1. slab model of the orthorhombic Pca21 HfO$_{2}$ (001) surface (free-standing, 6 cation layers), polar axis along c, 1 × (O → 2 F) per face per 26 Å² cell, face polarity as cut: HSE06 on r2SCAN+rVV10 geometries (remark: not checked against measurements; the film left that phase as it relaxed, and what it became depends on the search) surface excess energy per unit area, averaged over the top and bottom surfaces and referenced to the crystal and free HF and H$_{2}$O at 0 K -0.052 J/m², excess energy over the bulk monoclinic (P21/c) polymorph and free HF and H$_{2}$O molecules at 0 K 58.2 meV per cation, vacuum level offset ΔE$_{vac}$ (positive polar face minus negative polar face) -0.13 eV
2. slab model of the orthorhombic Pca21 ZrO$_{2}$ (011) surface (free-standing, 7 cation layers), polar axis along c, clean surfaces: one-shot HSE06 on r2SCAN+rVV10 orbitals and geometries (remark: not checked against measurements; includes the effect of the field from its faces' net charge; it may have no barrier to the lower form; only metastable) slab energy in excess of the bulk crystal divided by the total area of both surfaces 1.596 J/m², total energy relative to the bulk m-phase (P21/c) 600.8 meV per cation
3. a free-standing (101) film of 7 cation layers cut from polar orthorhombic (Pca21) Hf0.5Zr0.5O2, polar axis c, Hf and Zr in alternate planes, bare: one-shot HSE06 on r2SCAN+rVV10 orbitals and geometries (remark: not checked against measurements; includes the effect of the field from its faces' net charge) slab energy in excess of the bulk crystal divided by the total area of both surfaces 1.784 J/m², total energy relative to the bulk m-phase (P21/c) 651.5 meV per cation